junction between InGaAs (In fraction 0.5625) and InAlP (In fraction 0.625) grown on InP(001) by HSE06 + SOC => CBO (second layer − the first layer) 0.826 eV, VBO (first layer − the second layer) 0.510 eV, computed band gap of the first layer 0.601 eV, computed band gap of the second layer 1.94 eV
junction between ZnCdSe (Zn fraction 0.6875) and ZnCdS (Zn fraction 0.25) grown on CdS<sub>0.8125</sub>Se<sub>0.1875</sub>(001) by HSE06 + SOC => CBO (second layer − the first layer) -0.169 eV, VBO (first layer − the second layer) 0.513 eV, computed band gap of the first layer 1.80 eV, computed band gap of the second layer 2.14 eV
junction between GaAsSb (Sb fraction 0.9375) and Al<sub>0.5</sub>Ga<sub>0.5</sub>As<sub>0.25</sub>Sb<sub>0.75</sub> grown on AlAs<sub>0.375</sub>Sb<sub>0.625</sub>(001) by HSE06 + SOC => CBO (second layer − the first layer) 0.277 eV, VBO (first layer − the second layer) 0.367 eV, computed band gap of the first layer 0.638 eV, computed band gap of the second layer 1.28 eV
junction between GaAsP (P fraction 0.1875) and AlAsP (P fraction 0.625) grown on GaAs(001) by HSE06 + SOC => CBO (second layer − the first layer) -0.282 eV, VBO (first layer − the second layer) 0.718 eV, computed band gap of the first layer 1.46 eV, computed band gap of the second layer 1.90 eV
junction between AlGaAs (Al fraction 0.1875) and In<sub>0.125</sub>Al<sub>0.875</sub>As<sub>0.125</sub>P<sub>0.875</sub> grown on GaAs(001) by HSE06 + SOC => CBO (second layer − the first layer) -0.301 eV, VBO (first layer − the second layer) 0.700 eV, computed band gap of the first layer 1.53 eV, computed band gap of the second layer 1.93 eV
junction between In<sub>0.1875</sub>Ga<sub>0.8125</sub>As<sub>0.25</sub>Sb<sub>0.75</sub> and In<sub>0.0625</sub>Al<sub>0.9375</sub>As<sub>0.0625</sub>Sb<sub>0.9375</sub> grown on In<sub>0.0625</sub>Al<sub>0.9375</sub>As<sub>0.0625</sub>Sb<sub>0.9375</sub>(001) by HSE06 + SOC => CBO (second layer − the first layer) 0.872 eV, VBO (first layer − the second layer) 0.382 eV, computed band gap of the first layer 0.237 eV, computed band gap of the second layer 1.49 eV
junction between GaAs and AlAs grown on AlP(001) by HSE06 + SOC => CBO (second layer − the first layer) -0.431 eV, VBO (first layer − the second layer) 0.627 eV, computed band gap of the first layer 1.47 eV, computed band gap of the second layer 1.67 eV [measured: the interface of AlAs with GaAs: valence band offset 0.55 eV (GaAs's edge is the higher, approximate, (001) superlattice, photoluminescence); the interface of GaAs with AlAs: conduction band offset 0.29 eV (AlAs's edge is the higher, 300 K)]
junction between InAsSb (Sb fraction 0.125) and In<sub>0.375</sub>Al<sub>0.625</sub>As<sub>0.8125</sub>Sb<sub>0.1875</sub> grown on GaSb(001) by HSE06 + SOC => CBO (second layer − the first layer) 0.763 eV, VBO (first layer − the second layer) 0.128 eV, computed band gap of the first layer 0.135 eV, computed band gap of the second layer 1.03 eV
junction between InAlAs (In fraction 0.75) and InAlAs (In fraction 0.3125) grown on InP(001) by HSE06 + SOC => CBO (second layer − the first layer) 0.612 eV, VBO (first layer − the second layer) 0.218 eV, computed band gap of the first layer 0.878 eV, computed band gap of the second layer 1.71 eV
junction between CdSTe (Te fraction 0.4375) and Zn<sub>0.875</sub>Cd<sub>0.125</sub>Se<sub>0.125</sub>Te<sub>0.875</sub> grown on ZnTe(001) by HSE06 + SOC => CBO (second layer − the first layer) 0.858 eV, VBO (first layer − the second layer) -0.391 eV, computed band gap of the first layer 1.29 eV, computed band gap of the second layer 1.76 eV
Al0.0625Ga0.9375As0.4375Sb0.5625/GaAs0.75Sb0.25 on InP(001) by HSE06 + SOC => CBO (second layer − the first layer) -0.283 eV, VBO (first layer − the second layer) 0.106 eV, computed band gap of the first layer 0.777 eV, computed band gap of the second layer 0.600 eV
junction between InGaSb (In fraction 0.25) and AlAsSb (Sb fraction 0.5) grown on GaAs<sub>0.25</sub>Sb<sub>0.75</sub>(001) by HSE06 + SOC => CBO (second layer − the first layer) 0.138 eV, VBO (first layer − the second layer) 0.871 eV, computed band gap of the first layer 0.460 eV, computed band gap of the second layer 1.47 eV
junction between GaAsSb (Sb fraction 0.6875) and InAlAs (In fraction 0.25) grown on In<sub>0.25</sub>Ga<sub>0.75</sub>As(001) by HSE06 + SOC => CBO (second layer − the first layer) 0.0700 eV, VBO (first layer − the second layer) 1.13 eV, computed band gap of the first layer 0.727 eV, computed band gap of the second layer 1.93 eV
junction between β-Al<sub>0.25</sub>In<sub>0.25</sub>Ga<sub>1.5</sub>O<sub>3</sub> and β-AlIn<sub>0.5</sub>Ga<sub>0.5</sub>O<sub>3</sub> grown on β-Al<sub>0.25</sub>In<sub>0.25</sub>Ga<sub>1.5</sub>O<sub>3</sub>(−201) by a dielectric-dependent hybrid + SOC => CBO (second layer − the first layer) 0.255 eV, computed band gap of the first layer 4.95 eV, computed band gap of the second layer 5.14 eV
junction between InGaAs (In fraction 0.5625) and In<sub>0.5625</sub>Al<sub>0.25</sub>Ga<sub>0.1875</sub>As grown on InP(001) by HSE06 + SOC => CBO (second layer − the first layer) 0.240 eV, VBO (first layer − the second layer) 0.141 eV, computed band gap of the first layer 0.601 eV, computed band gap of the second layer 0.981 eV
junction between In<sub>0.3125</sub>Ga<sub>0.6875</sub>As<sub>0.75</sub>Sb<sub>0.25</sub> and Al<sub>0.875</sub>Ga<sub>0.125</sub>As<sub>0.4375</sub>Sb<sub>0.5625</sub> grown on InP(001) by HSE06 + SOC => CBO (second layer − the first layer) 0.802 eV, VBO (first layer − the second layer) 0.184 eV, computed band gap of the first layer 0.495 eV, computed band gap of the second layer 1.48 eV